Calculated properties

r²SCAN+rVV10 run on α-cristobalite SiO₂(101) surface with 4.9 single silanol groups per nm², band of the torsion of OH bonded to Zr (one mode per cell) at the reacting site before the step Zr-O-H* + HfCl4 → Zr-O-HfCl3* + HCl (earlier: ZrCl4 binds at O-H and loses Cl as HCl, then H2O replaces the grafted group's Cl with OH, releasing HCl (three times)), A_cell = 1.6 nm² (remark: not checked against measurements; less sure, as it couples to atoms that were held) finished: IR intensity per cell with the field normal to the surface = 23 km/mol